Calculated properties

Within PBE+D3(BJ), a sheet of WMoS3Se (space group Cm, No. 8) (layer number N = 1) is found to have a mean distance to the nearest neighbour of 2.423 Å, a height between the outermost atoms of 3.299 Å, a lattice constant a of 3.189 Å and a lattice constant b of 5.515 Å.
A sheet of Cd2AsI (space group P3m1, No. 156) (2-layer stack) was studied in HSE06, where its theoretical band gap equals 0.59 eV.